Calculated properties

| Compound | System | Theory | Remark | Result |
|---|---|---|---|---|
| In at the Σ7 (321)[-111] symmetric tilt grain boundary in fcc Cu | substituting on the most compressed Cu site, one solute atom per 0.96 nm² | DFT-r2SCAN | this method missed its lab check | solute segregation energy, referenced to a substitutional site in bulk Cu (negative values favour segregation) 0.03 eV |
| Ni at the coincidence interface of Cu(111) with N-terminated wurtzite AlN(000-1) | one solute atom per 0.72 nm², matched at 13:9 surface cells, rotated by 13.9°, AlN strained by -2.2% and -2.2% | DFT-r2SCAN | not checked against measurements; an idealized interface, with no sites tried inside the AlN; the cell's two interfaces act on each other across the thin layer | impurity segregation energy from substitutional solution in bulk copper, energetically most favourable site (negative if bound) -0.06 eV |
| Mg at the Cu(111)/C-terminated 3C-SiC(-1-1-1) coincidence interface | one solute atom per 0.72 nm², matched at 13:9 surface cells, rotated by 13.9°, SiC strained by -1.4% and -1.4% | DFT-PBEsol | not checked against measurements; an idealized interface, with no sites tried inside the SiC | impurity segregation energy from substitutional solution in bulk copper, energetically most favourable site (negative if bound) -0.97 eV |